According to r2SCAN-D4//PBE0-D3(BJ), the gas-phase reaction Si(NMe2)2(OH)2 → Si(NMe2)2(OH) + OH (remark: not checked against measurements) has a BDE_298 of 535.0 kJ/mol.
According to r2SCAN-D4//PBE0-D3(BJ), the gas-phase reaction YCp2Ph → YCp2 + Ph (remark: not checked against measurements) has a BDE_298 of 321.7 kJ/mol.
According to CCSD(T)//PBE0-D3(BJ), the gas-phase reaction TiH(OMe)3 → Ti(OMe)3 + H (remark: not checked against measurements) has a BDE_298 of 256.5 kJ/mol.
At the ωB97M(2)//PBE0-D3(BJ) level, the gas-phase reaction WCl5(NCO) → WCl5 + NCO (remark: not checked against measurements; spin-orbit coupling is treated only roughly) shows a BDE_298 of 252.1 kJ/mol.